Calculated properties

GaAs, silicon dopant on a gallium site adjacent to a zinc dopant on a gallium site, defect charge 0, Cs point symmetry by HSE06 at r2SCAN's lattice => average Si–As bond length (4 bonds of the defect Si, 64-site supercell, single k-point) 2.389 Å
amorphous Ga-Zn-O with Ga:Zn = 5:1, O atom (bonded to 3 Ga; 2.92 Å from the defect) at an O vacancy (charge 0; the missing O was bonded to 3 Ga; nearest metals Ga at 1.5 Å, Ga at 1.6 Å, Ga at 2.1 Å, Ga at 3.6 Å and Ga at 3.7 Å) by r2SCAN meta-GGA (remark: not checked against measurements; a learned potential made the glass; with the core hole its sign may differ) => ΔE_B(O 1s, initial state) with respect to the pristine-film O average -0.05 eV, initial-state contribution to the O 1s binding energy shift, referenced to the same atom with no defect present 0.07 eV
Al₃Ru₂ in #139, argon interstitial migration by RPBE on rescaled r2SCAN geometries (remark: not checked against measurements; the small cell strains the interstitial, raising its energy; the small cell strains the saddle, raising its energy; a lower path may have been missed) => migration barrier for 3D diffusion without ZPE correction 1.70 eV, 3D diffusion barrier with r2SCAN zero-point correction 1.69 eV
hydrolytic cleavage of Si-O in Si(OH)₃-OH facilitated by H₂SO₄, in water, with 3 extra water molecules treated explicitly, 1 mol L⁻¹ preassembled etchant, via an associative pathway by LC-ωPBE-D3(BJ)/SMD//B3LYP-D4 (remark: this method missed its lab check; the change with temperature is unreliable) => lg(k/s⁻¹) per bond from Eyring theory at 80 °C and c(preassociated etchant) = 1 mol/L 1.4, lg(k/s⁻¹) per bond from Eyring theory at 160 °C and c(preassociated etchant) = 1 mol/L 1.7
Hf₂Si₂O₅N₂ with an amorphous structure, reaction Si-N + H2 → Si-H + H-N of one molecule with one Si-N bond, one representative 1.69 Å bond, attacked Si coordinated by 2 O and 2 N, leaving N by 3 Si at 120° and 151° to that bond by PBE0-D3(BJ) on r2SCAN+rVV10 geometries (remark: barely checked against measurements; a learned potential made the glass; other bonds change too; probably about 0.2 eV too low, to judge by coupled cluster on molecules; the search is unsure in glasses with a metal; the attacked bond doesn't fully break) => saddle-point energy (isolated molecule + pristine glass taken as zero) 2.59 eV, E_act with respect to the molecule's most favorable state next to the bond 2.90 eV
α-quartz SiO₂ in #154, magnesium dopant on a silicon site adjacent to a sodium interstitial defect, charge 0, spin 1/2, about C1 symmetry, nucleus: Si with 4 O at 1.60 to 1.64 Å, 1.64 Å from the atom with the most spin by HSE06 hybrid DFT => site spin magnetisation (Voronoi-cell integration) 0.000 electrons, l = 0 projected spin population in the atom's PAW sphere -0.002 electrons, p-orbital spin population in the atom's PAW sphere -0.003 electrons, d-orbital spin population in the atom's PAW sphere 0.003 electrons
AuAl2 in Fm-3m, free-standing 0.83 nm diameter [100] nanowire, 18 atoms per repeat, as Al12Au6 by r2SCAN meta-GGA => broken-bond fraction of the ideal bulk-truncated structure (bulk bonds ≤ 3.12 Å) 31 %, ratio of undercoordinated to total atoms N_uc/N_tot for the ideal bulk truncation 83 %
Ga3AlP4 in P-43m, Ti on Al's site, an ordered alloy by r2SCAN with HSE06 band edges (remark: this method missed its lab check) => q_max (stable charge states) 1 e, lowest stable defect charge state -1 e
Cd/1H-MoSe₂ free-standing monolayer with a four-Se vacancy cluster made of two adjacent empty columns (one Cd atom) by HSE06+rVV10 on r2SCAN+rVV10 geometries (remark: the same calculation in r2SCAN+rVV10 missed its lab check) => adsorption energy at the most stable site, relative to the isolated atom (positive = bound) 1.30 eV, relative energy of the permeation transition state (reference: isolated atom) -0.24 eV, energy change from an adatom on the pristine sheet to the most stable site -1.04 eV, transition-state energy for passing through the sheet, relative to an adatom on the pristine sheet 0.02 eV
AbC/BcA-stacked ZrSSe over SnSe₂ (S, Zr and Se planes from the bottom up), stacking sequence read from the bottom up, capital letters denote anions, lattice-matched by strain by DFT-LDA (remark: not checked against measurements) => energy difference ΔE from the AbC AbC configuration 26.16 meV per unit cell, interlayer distance between facing atomic planes 2.955 Å, electrostatic potential offset between vacuum plateaus (top minus bottom) -16.1 mV, interlayer shear mode frequency in the rigid-layer approximation 9.7 cm-1, ω_LBM (rigid layers) 30.5 cm-1
amorphous In-Zn-O with In:Zn = 1:3, hydroxyl's H at interstitial H (charge +1) by r2SCAN meta-GGA (remark: such values missed their lab check, which had only other elements; a learned potential made the glass; some sites include a lasting rearrangement of the glass) => unsigned quadrupolar coupling C_Q of the ²H nucleus, average of the 8 sites where its oxygen atom has bonds to 1 In and 2 Zn 0.237 MHz, mean ²H abs(C_Q), 12 sites whose O is bonded to 3 Zn 0.218 MHz
Al₇BN₈ in #8, silicon dopant on a nitrogen site, ordered alloy, substitution at a 2a site surrounded by 1 boron and 3 aluminum atoms, on average 1.83 Å away by HSE06 hybrid DFT (remark: not checked against measurements) => ZPL energy for hole capture by the -1 charge state 3.07 eV, lattice relaxation energy for hole capture by the -1 charge state 0.69 eV, mean phonon energy of the q → q + 1 hole-capture transition with q = -1 85 meV, lower limit of the Huang-Rhys parameter for hole capture at q = -1 8.1, classical hole capture barrier from the configuration coordinate diagram (initial charge -1) 2.06 eV, emission peak energy for radiative hole capture in charge state -1 2.38 eV
substitutional defect Mn_Se in an unsupported 2H-WSe₂ sheet one monolayer thick by HSE06 hybrid DFT (remark: a charge is only barely stable; such values missed their lab check) => (+1/0) donor level above the valence band 0.11 eV, (+1/0) donor level below the conduction band 1.96 eV, charge-state transition energy E(+1/0) on the absolute vacuum scale -5.36 eV
zinc blende SiC, molybdenum dopant on a silicon site, 3C polytype, charge 0, spin 1, about Td symmetry, nucleus: Si with 4 C at 1.88 to 1.89 Å, 6.17 Å from the atom with the most spin, mean of 12 alike by DD-PBE0 on HSE06 geometries => site spin magnetisation (Voronoi-cell integration) 0.001 electrons
CuAu-I ordered In₀.₅Ga₀.₅As, tin dopant on an indium site adjacent to a hydrogen interstitial defect, In and Ga in alternate (001) planes (the real alloy is mostly random), charge 0, atom: Sn with 1 H at 1.83 Å and 4 As at 2.61 to 2.88 Å, part of the defect by HSE06 ΔSCF on r2SCAN geometries (remark: such values missed their lab check, which had only other elements; one k-point can split like atoms by about 0.3 eV) => ΔE_B(Sn 3d) relative to Sn_In (q = +1) -0.67 eV
C in #227, substitutional magnesium atom adjacent to a substitutional sulfur atom, charge +1, spin 1/2, about C3v symmetry, nucleus: C with 4 C at 1.50 to 1.60 Å and 1 Mg at 1.95 Å, 1.59 Å from the atom with the most spin, mean of 3 alike by HSE06 hybrid DFT => smallest-magnitude principal value of the ¹³C hyperfine tensor 3.59 MHz, ¹³C hyperfine principal value A_2 (intermediate in magnitude) -4.87 MHz, A(¹³C) principal value (largest in magnitude) -5.61 MHz, core-polarization contribution to the ¹³C isotropic hyperfine coupling constant -2.50 MHz
(111) face of bare aluminum, ordered monolayer of the phosphonic acid C4H11O3P (R-PO(OH)2 → RPO3* + H2, R = butyl), Γ = 3.63 molecules nm⁻², 1/cell by BEEF-vdW on rev-vdW-DF2 geometries (remark: not checked against measurements) => work function Φ of the uncoated substrate 4.29 eV
monoclinic HfO₂, fluorine dopant on an oxygen site adjacent to an indium dopant on a hafnium site, charge -1, spin 1/2, on the O site with 3 Hf at a mean 2.08 Å, about C1 symmetry, nucleus: O with 3 Hf at 2.07 to 2.19 Å and 1 In at 2.41 Å, 2.41 Å from the atom with the most spin by HSE06 hybrid DFT (remark: this charge is never the stable one) => smallest-magnitude principal value of the ¹⁷O hyperfine tensor -74.0 MHz, ¹⁷O HFC principal value A_ii (second largest in magnitude) -74.7 MHz, ¹⁷O HFC principal value A_ii (greatest in magnitude) -84.6 MHz, core contribution to the ¹⁷O Fermi contact term 1.15 MHz
gaseous Fe(CO)3(NCMe), name: (acetonitrile)tricarbonyliron by r2SCAN-D4//ωB97X-D3(BJ) (remark: not checked against measurements; the double hybrid and the other functionals disagree) => VDE of the rearranged anion 2.54 eV
clean (110) surface of tantalum, Si atom (in C3H9Si; bonded to 3 C, and to 3 Ta of the surface) of the adsorbed product of the step SiHMe3 → SiMe3* + H*, θ = 0.81 nm⁻² by r2SCAN on r2SCAN+rVV10 geometries (remark: the product may have lower forms) => Bader effective charge of silicon in the ground state 1.55 e, q_Bader(Si) with the core hole (hole charge included) 0.74 e, change in adsorbate Bader electron population from the ground state to the core-hole state (overestimates electron transfer) 0.80
the gas-phase dissociative ionization e⁻ + IrH(chd) → IrH⁺ + chd + 2 e⁻, chd: 1,3-cyclohexadiene by CCSD(T)//ωB97X-D3(BJ) (remark: not checked against measurements; a large triples correction) => thermochemical threshold E_th(0 K) 11.89 eV
the gas-phase dissociative ionization e⁻ + FeCpMe(CO)2 → FeCp(CO)2⁺ + CH3 + 2 e⁻ by r2SCAN-D4//ωB97X-D3(BJ) (remark: not checked against measurements) => thermochemical threshold E_th(0 K) 9.15 eV
a-SiO_x with x = 1.75 (simulation cell: Si₄₀O₇₀), reaction Si-O + HBr → Si-Br + H-O of one molecule with one Si-O bond, at the TS for cleavage of one typical Si–O bond (length 1.62 Å, Si–O–Si angle 127°, Si center bound to 4 O, departing O to 2 Si) by r2SCAN+rVV10 (remark: the glass is a bond-switching model; the attacked bond doesn't fully break) => net Bader charge of the silicon atom under attack 3.15 e, leaving O Bader charge -1.54 e, partial charge (Bader) on the molecule's Br -0.63 e, AIM charge on the hydrogen atom being transferred 0.64 e
zircon-type ZrSiO₄, fluorine dopant on an oxygen site adjacent to a silicon vacancy defect, charge 0, spin 1/2, about Cs symmetry, nucleus: Zr with 8 O at 2.14 to 2.20 Å, 2.16 Å from the atom with the most spin by PBEsol on HSE06 geometries (remark: the isotropic part lacks core polarization) => axial hyperfine parameter b of ⁹¹Zr (defined by A∥ = a + 2b) -0.54 MHz